Computed values

At the OFR2 level, Si2Te3 in P-31m shows an average DOS within approximately ±0.2 eV of the Fermi level of 0.374 states/eV per atom.

At the WC level, AuAg2Te2 in C2/m (+2.4% (010) biaxial strain) shows an average DOS within approximately ±0.2 eV of the Fermi level of 0.288 states/eV per atom.